Calculated properties

- SrAu₂Ga₂Sn [P3̄m1]: DFT (r2SCAN) unscreened free-carrier plasma energy ħω_p 6.38 eV, lowest of the three principal unscreened plasma energies 3.33 eV, lowest plasmon frequency 12.00 eV, plasmonic quality factor −ε1/ε2 at 633 nm 0.80, solar absorptance αs (opaque) 27 %, daylight transmission at 10 nm thickness 24 %
- Ba10Ge7O3 [P-6m2]: DFT (r2SCAN) K0 39 GPa